## AuAsS<sub>4</sub> (space group P-1), neutral point defect Au<sub>S</sub> (site 3 of 4), 36-atom simulation cell
rVV10 results
net spin moment of the cell: 1 μB
largest spin moment on one atom: 0.163 μB